Boron trapped by the silicon vacancy in RhSi (rhodium monosilicide) (#62) (boron with 6 Rh and 2 Si in its coordination shell) was studied in r2SCAN+rVV10 on rescaled r2SCAN geometries (remark: not checked against measurements), where its ZPE-uncorrected E_bind(B_i–vacancy) with attraction taken as positive equals 2.57 eV and its B–vacancy binding energy (relative to interstitial B, positive for attraction, with r2SCAN ZPE correction) equals 2.60 eV.
the coincidence interface of B20 CoSi(001) with Ta-terminated WC-type TaN(0001) (8:21 coincidence cell, rotation angle 0°, TaN strained by -0.5% and -1.5%) was studied in RPBE (remark: the same calculation in r2SCAN missed its lab check; an idealized interface; the interface was relaxed in a higher electronic state; its electronic or magnetic state is unsure), where its adhesion energy equals 3.67 J/m².